DFT results

compound	theory	remark	result
β-Al0.25In0.25Ga1.5O3/β-Ga2O3 (substrate: β-Ga2O3(001))	a dielectric-dependent hybrid + SOC	this method failed a lab check: barrier for holes	hole barrier from the first layer into the second 0.007 eV
Zn0.8125Mg0.1875Te/GaSb (substrate: GaSb(110))	HSE06 + SOC	-	hole barrier from the first layer into the second -0.898 eV; calculated first layer's gap 2.085 eV; calculated second layer's gap 0.593 eV
SrTiO3/Ba0.5Sr0.5GeO3 (substrate: SrTiO3(001))	a dielectric-dependent hybrid + SOC	-	hole barrier from the first layer into the second 0.038 eV; calculated first layer's gap 3.447 eV; calculated second layer's gap 1.416 eV
BaHf0.25Ti0.75O3/BiScO3 on GdScO3(001)	a dielectric-dependent hybrid + SOC	-	hole barrier from the first layer into the second -0.946 eV; calculated first layer's gap 3.479 eV; calculated second layer's gap 3.573 eV